| Compound | Symmetry | Theory | Remark | E_f [eV atom⁻¹] |
|---|---|---|---|---|
| orthorhombic MnTi3 | Cmmm, #65 | DFT (PBEsol) | doubtful: it includes the strain energy of another functional's geometry | -0.02 |
| rhombohedral ordered Mg0.2Zn0.8S0.8Se0.2 | R3m, #160 | DFT (PBEsol) | - | -0.84 |
| orthorhombic MoTa | Cmmm, #65 | r2SCAN meta-GGA | - | -0.10 |
| ScIn2GaO6 | R3 | vdW-DF-cx | doubtful: it includes the strain energy of another functional's geometry | -2.28 |
| orthorhombic NiPdSi2 | Pmn21, #31 | DFT (PBEsol) | - | -0.56 |
| orthorhombic LaTaO4 (lanthanum tantalate) | Cmmm, #65 | DFT (PBEsol) | - | -3.08 |
| ilmenite MnNiO3 | R-3, #148 | PBE+U | - | -1.63 |
| rhombohedral CoFePt2 | R-3m, #166 | DFT (PBEsol) | doubtful | -0.05 |
| hexagonal CrN3Nb2 | P-6m2, #187 | DFT (PBEsol) | - | -0.99 |
| Hg6SeTe5 | P-3m1 | DFT (PBEsol) | - | -0.06 |
| tetragonal AlAs2In2Sb | I-4m2, #119 | DFT (PBEsol) | doubtful: it includes the strain energy of another functional's geometry | -0.18 |
| hexagonal MoSe4V | P-6m2, #187 | DFT-LDA | doubtful: it includes the strain energy of another functional's geometry | -0.72 |